First-principles data

PBEsol (partly with r²SCAN force constants) + T-matrix and Boltzmann transport run on 4H-carborundum (P6_3mc), Y replacing C (Y_C), 4H polytype, quasi-cubic (k) C site, charge +2, 1 unpaired electron, Y relaxed off the site, no free-carrier scattering, 1e20 defects/cm³, averaged over directions (remark: the same calculation in r2SCAN missed its lab check on dopants that give free carriers; the defect's scattering is probably a little low; leaves out scattering by the defect's spin or reorientation; from a small supercell, whose images affect the defect strongly) finished: LTC at 300 K with the defect modelled solely by changes in interatomic force constants = 144 W/(m K)
r²SCAN + T-matrix and Boltzmann transport run on wurtzite AlN (P63mc), V on Al's site, charge +2, no free-carrier scattering, 1e20 defects/cm³, averaged over directions (remark: this method missed its lab check on dopants that give free carriers) finished: lattice thermal conductivity κL at 300 K in the mass-only approximation for defect scattering = 246 W/(m K)